DFT results

DFT-PBE predicts that Ga2Al2N3As (Cm) has a mean distance between the Al site and its first-shell neighbors of 2.002 Å.